DFT results

compound, symmetry, system, method, result
Zn₄MgTe₅, I-4m2, -, PET-MAD-S 1.6 (machine-learned potential), B0 44 GPa
Al₄InSbAs₄, Imm2, at 6 GPa, HSE06, computed direct band gap 0.889 eV
GaAlN2, R3m, -, LDA, me* 0.25 mₑ
AlGa₂AuSb₄, C2/m, -, MACE-MPA-0 (machine-learned potential), B0 44 GPa
Pb2SeTe, P4/nmm, +2.4% biaxial strain in the (001) plane, LDA, V/N 31.7 Å3/atom
CuH₄WNS₄, I-4, -, rVV10, computed direct band gap 1.882 eV
Al₃GaIn₂As₆, C222, -, r2SCAN, "lowest q = 0 optical phonon frequency ν_opt (minus sign if imaginary) 62.71 cm-1; average κL at room temperature 21.23 W/m-K; mean phonon thermal conductivity κph at room temperature, excluding phonon-isotope scattering 21.33 W/m-K"
Zn₇MgSSe₇, P3m1, -, PET-OMAD-S (machine-learned potential), C44 21.00 GPa; Poisson's ratio (Voigt–Reuss–Hill average) 0.316; polycrystalline P-wave velocity 4.431 km s⁻¹; vt (polycrystal) 2.299 km s⁻¹; Debye temperature ΘD from the average sound velocity 271.7 K
K2GeBr4, C2/m, +0.5% biaxial strain in the (001) plane, r2SCAN, a-axis length 13.52 angstrom; unit-cell parameter b 4.262 angstrom; c-axis length 8.865 angstrom; density 3.463 g/cm³; average distance from each atom to its closest neighbor 2.963 angstrom; shortest bond length from Ge to its first coordination sphere 2.790 angstrom
PtNbGe, P2₁/m, -, PBEsol, lowest q = 0 optical phonon frequency ν_opt (minus sign if imaginary) 87.42 cm-1
Ni₂IrNb₃, P4/mmm, -, HSE06, computed electronic band gap 0.00 eV
CuSO₄, I-4, -, r²SCAN+D4, magnetization M 0.17 Bohr magnetons per atom
Sn₃Zr₈Ge, I4mm, -, PBEsol, B0 112 GPa
Mg2Ge4S3Se3, Cm, -, evGW@r²SCAN, computed electronic band gap 0.80 eV
Si7C, P-4m2, +0.5% biaxial strain in the (001) plane, PBEsol, V/N 17.3 Å3/atom
TlSbCl₆, C2/m, -, PBEsol, vt (polycrystal) 0.934 km s⁻¹; Debye temperature ΘD from the average sound velocity 98.52 K